{"compound": "bare copper (111) substrate", "system": "band of the bend of CH bonded to two C (mixed with the C-C stretch of CH bonded to two C; the highest in wavenumber of 8 such; 2 modes per cell) at the reacting site after the step aniline → NHPh* + H* (aniline dissociates at a bond to H), cell area 0.9 nm²", "method": "PBEsol", "remark": "not checked against measurements; the product may have lower forms", "IR intensity per cell with the field normal to the surface [km/mol]": 3.6}
{"compound": "amorphous InGaZnO4 with a low mass density of 5.53 g cm⁻³", "system": "O atom (neighbours Ga at 1.86 Å (which has 4 O), Zn at 1.95 Å (4 O), In at 2.19 Å (5 O); H at 1.76 Å; 1.76 Å from the defect) with the most spin in its sphere at an O vacancy holding two H (charge +1; as two H on metals; the missing O was bonded to 2 In, 1 Ga and 1 Zn; nearest metals Ga at 1.7 Å, Zn at 2.0 Å, In at 2.6 Å, In at 2.9 Å and Ga at 3.1 Å)", "method": "HSE06 on r2SCAN geometries", "remark": "a learned potential made the glass; the structure isn't a minimum in HSE06; this form is never the stable one in HSE06", "site-projected s spin magnetisation (PAW sphere) [electrons]": 0.014, "p-electron spin moment of the atom within its PAW sphere [electrons]": 0.246}
{"compound": "a-In–Ga–Zn–O with cation ratio In:Ga:Zn = 2:1:1", "system": "Ga atom (bonded to 5 O; 3.33 Å from the defect) at interstitial H (charge -1; as a hydroxyl; nearest metals Zn at 2.5 Å, Zn at 2.6 Å, In at 2.6 Å, In at 2.8 Å and Ga at 2.8 Å)", "method": "HSE06 on r2SCAN geometries", "remark": "such values missed their lab check; a learned potential made the glass; metals trap two of the electrons, and in HSE06 such forms are almost never as stable as charge +1; includes a lasting rearrangement of the glass", "nuclear quadrupole coupling constant C_Q of ⁷¹Ga [MHz]": 14.5}
{"compound": "monoclinic hafnium oxide", "system": "vacant O site adjacent to a Nb dopant on a Hf site (VO–NbHf), O sublattice position coordinated by 4 Hf atoms, mean separation 2.20 Å, total spin magnetization 1 μB (charge state -2), 2 μB (charge state -3), metastable state of the -3 defect", "method": "HISS", "remark": "the host also self-traps holes; such values missed their lab check", "emission linewidth at 0 K for hole capture by the -3 charge state [eV]": 0.44}
{"compound": "bare Mo(110)", "system": "C atom (in C4H10Al; bonded to 2 H, C and Al, and to Mo of the surface) of reacted AlEt3 (split into C4H10Al (on Mo) and C2H5 (on Mo)), coverage 0.89 per nm²", "method": "PBEsol ΔSCF on r2SCAN+rVV10 geometries", "remark": "its lab check passed, but had no case like this; other products may be lower", "C 1s core-level binding energy (CLBE, Fermi-level reference, aligned to one measured peak) [eV]": 283.74}
{"compound": "CH3C(O)CHCHC(CC)CC* + O* → CH2C(O)CHCHC(CC)CC* + OH* step on the (10-11) surface of Ru", "method": "RPBE//rev-vdW-DF2", "remark": "not checked against measurements", "ΔE of reaction with adsorbates at infinite separation [eV]": 0.32}
{"compound": "gas-phase reaction Si(NiPr2)(OMe)3 → Si(NHiPr)(OMe)3 + propene", "method": "r2SCAN-D4//PBE0-D3(BJ)", "remark": "not checked against measurements", "single-step barrier height in enthalpy at 298 K [kJ/mol]": 279.3}
{"compound": "hexagonal Sc5Si3", "space_group": "P6_3/mcm, hexagonal", "system": "DFT-r2SCAN optimised crystal structure", "method": "LAK", "ρ₀λ product along a (constant mean free path approximation) [×10⁻¹⁶ Ω m²]": 33.6, "ρλ along the c axis at constant λ [×10⁻¹⁶ Ω m²]": 29.9, "ρ0λ from the directionally averaged conductivity in the constant-mean-free-path approximation [×10⁻¹⁶ Ω m²]": 32.2}
{"compound": "an isolated pair of neutral Ga and Y atoms", "system": "lowest electronic state found, relative to the separate atoms", "method": "scalar-relativistic ωB97M-V", "remark": "not checked against measurements", "interaction energy ΔE_int at 0.7 Å [eV]": 588.2, "interaction energy ΔE_int at 0.8 Å [eV]": 346.7, "interaction energy ΔE_int at 0.9 Å [eV]": 216.5, "interaction energy ΔE_int at 1 Å [eV]": 140.2, "interaction energy ΔE_int at 1.1 Å [eV]": 92.47, "interaction energy ΔE_int at 1.2 Å [eV]": 61.45}
{"compound": "transition state of the gas-phase reaction Al(CH3CH(CH3)O)(CH3)2 + Si(O)(OSiH3)3 → Al(CH3CH(CH2)O)(CH3)2 + Si(OH)(OSiH3)3", "system": "doublet path; second reactant: a molecular model of a non-bridging oxygen, which is an Si-O radical; surface modeled: silica", "method": "ωB97X-D3(BJ)", "absolute value of the imaginary frequency [1/cm]": 1203, "additional inter-reactant Al–O bond distance [Å]": 1.86, "Al-O Mayer bond order (extra bond between the reactants)": 0.65, "net Hirshfeld charge on the first reactant moiety [e]": 0.17, "total spin population on the atoms of the first reactant": 0.81}
{"compound": "gaseous Al(iBu)Cl2", "system": "name: dichloro(isobutyl)aluminium", "method": "ωB97X-D3(BJ)", "Hirshfeld charge on Al [e]": 0.51, "Hirshfeld charge on the isobutyl ligand [e]": -0.07, "Hirshfeld charge on each Cl atom [e]": -0.22}
{"compound": "F-terminated α-Al2O3(0001) (15.3 F/nm²)", "system": "reaction Al* + F* + iPrOH(g) → Al(OiPr)* + HF(g) at a top Al atom (originally bonded to 3 O and 3 F), 1.37 nm² surface cell", "method": "rev-vdW-DF2//r2SCAN+rVV10", "remark": "not checked against measurements", "reaction energy for uptake of the ligand [eV]": 0.25}
{"compound": "tetragonal P42/nmc HfO2 co-doped with Nb on 6.25% of cation sites and N on 3.12% of anion sites", "system": "fully relaxed Hf30Nb2O62N2 supercell, one special quasi-random structure", "method": "LDA", "remark": "not checked against measurements", "calculated energy band gap (counting any defect levels) [eV]": 3.3}
{"compound": "gas-phase reaction Al(iPr-amd)(C2H5)2 → Al(C2H5)2 + iPr-amd", "system": "iPr-amd: N,N'-diisopropylacetamidinate", "method": "rev-vdW-DF2//PBE0-D3(BJ)", "remark": "not checked against measurements", "heat of reaction, ΔH, at 298 K [kJ/mol]": 479.5}
{"compound": "cubic Si (silicon)", "space_group": "Fd-3m, cubic", "system": "Si primary knock-on atom (PKA), PKA bonded to 4 Si, 144-atom supercell, T = 0 K, recoil about 3° off [111] and 3° from the direction to a bonded neighbor, impact parameter 0.1 Å with the Si atom 2.4 Å ahead, single trajectory at a PKA energy of 13.1 eV", "method": "RPBE on r2SCAN geometries", "remark": "not checked against measurements", "trajectory maximum of E_pot − E_pot(perfect crystal) [eV]": 9.73}
{"compound": "the reaction Al(iPr-amd)I2* → Al(iPr-amd)I* + I* on Al/Co-terminated CoAl(110)", "system": "iPr-amd: N,N'-diisopropylacetamidinate", "method": "harmonic transition-state theory on optB88-vdW//rev-vdW-DF2", "remark": "the same calculation in rev-vdW-DF2 missed its lab check on barriers; a bond is so stretched that an adsorbate may be little more than its pieces; the program warned about an electronic state", "log10 kb (s⁻¹ per site, unit coverages) at 300 °C": 8.2}
{"compound": "N on O's site in amorphous In-Ga-Zn oxide (In:Ga:Zn = 10:1:1)", "system": "at an O site originally bonded to In at 2.15 Å, In at 2.15 Å, In at 2.21 Å, In at 2.21 Å", "method": "r2SCAN", "remark": "a learned potential made the glass; not checked against measurements, and a related check on crystals missed; one site in one model", "energy change on filling the oxygen vacancy from ½N2 (charge 0 before and -1 after, Fermi level at the conduction band edge, negative if favourable) [eV]": 0.16, "energy change on filling the oxygen vacancy from ½N2 (charge +2 before and -1 after, Fermi level at the conduction band edge, negative if favourable) [eV]": 0.25}
{"compound": "amorphous In-Ga mixed oxide with a molar In-to-Ga ratio of 1:2", "system": "Ga atom (neighbours O at 1.85, 1.90, 1.99 and 2.03 Å; nearest metal Ga at 2.73 Å; 1.8 Å from the defect) at an O vacancy (charge +1; the missing O was bonded to 3 Ga; nearest metals Ga at 1.8 Å, Ga at 2.0 Å, Ga at 2.2 Å, In at 3.3 Å and Ga at 3.4 Å)", "method": "LAK on r2SCAN geometries", "remark": "a learned potential made the glass; this form is never the stable one in HSE06", "site-projected s spin magnetisation (PAW sphere) [electrons]": 0.044, "p-electron spin moment of the atom within its PAW sphere [electrons]": 0.053, "local d spin magnetization in the PAW sphere [electrons]": 0.013}
{"compound": "the gas-phase reaction WCl5(NMe3) → WCl5 + NMe3", "method": "ωB97M-V//PBE0-D3(BJ)", "remark": "this method missed its lab check; spin-orbit coupling is treated only roughly", "BDE at 298 K [kJ/mol]": 101.3, "ΔG (298 K, 1 bar) [kJ/mol]": 50, "ΔG (500 K, 1 bar) [kJ/mol]": 16, "ΔG (700 K, 1 bar) [kJ/mol]": -17}
{"compound": "transfer of the cyclic CCHCHCHCH ligand from adsorbed Ir(cyclo[CCHCHCHCH])(C2H4)2 to the Ir(211) surface, giving Ir(C2H4)2* and cyclo[CCHCHCHCH]*", "method": "harmonic transition-state theory on r2SCAN+rVV10//rev-vdW-DF2", "remark": "the same calculation in rev-vdW-DF2 missed its lab check on barriers; the barrier may be too low, as DFT didn't follow the whole path", "lg(k_fwd/s⁻¹) at 200 °C": 5.4, "lg(k_fwd/s⁻¹) at 300 °C": 6.6, "lg(k_fwd/s⁻¹) at 400 °C": 7.5, "log10 kb (s⁻¹ per site, unit coverages) at 300 °C": 5.6}
{"compound": "amorphous SiO2 with 4.1 OH per nm², carrying the product of O-H* + Ru(dmpd)2 → O-Ru(dmpd)* + Hdmpd", "system": "reaction Ru(dmpd)* + H2 → RuH(dmpd)* + H* (with that H on an atom that held the fragment), 1.45 nm² cell", "method": "r2SCAN+rVV10", "remark": "one patch of a glass that a learned potential made; the precursor's own reaction is doubtful; the slab has a lower form", "d(H–O) of the new bond in the product [Å]": 0.99, "d(Ru–H) of the new bond in the product [Å]": 1.68}
{"compound": "a 5-layer stack of WSe2 in AbA BcB AbA BcB CbC stacking", "system": "sites lettered from the bottom, anions in capitals", "method": "rev-vdW-DF2 with spin-orbit coupling", "remark": "not checked against measurements", "E_CBM(0.56 Γ→K) − E_vac (top side) [eV]": -4.143, "wavefunction weight on layer 1 from the bottom at the conduction band edge Ec [%]": 11, "wavefunction weight on layer 2 from the bottom at the conduction band edge Ec [%]": 24, "wavefunction weight on layer 3 from the bottom at the conduction band edge Ec [%]": 40, "wavefunction weight on layer 4 from the bottom at the conduction band edge Ec [%]": 22, "wavefunction weight on layer 5 from the bottom at the conduction band edge Ec [%]": 4}
{"compound": "the reaction SiH2N(C(CH3)(NCH(CH3)2))(CH(CH3)2)* → SiHN(C(CH3)(NCH(CH3)2))(CH(CH3)2)* + H* on Ni/Si-terminated NiSi(111)", "method": "RPBE//rev-vdW-DF2", "remark": "not checked against measurements; the surface itself rearranges", "ΔE of reaction with adsorbates at infinite separation [eV]": -0.60}
{"compound": "zinc-blende aluminum phosphide", "system": "Mo in an interstitial position (Mo_i)", "method": "DD-RSH-CAM", "remark": "a lower state may be missing; a charge may not be stable; this method missed its lab check", "highest stable charge state [e]": 3}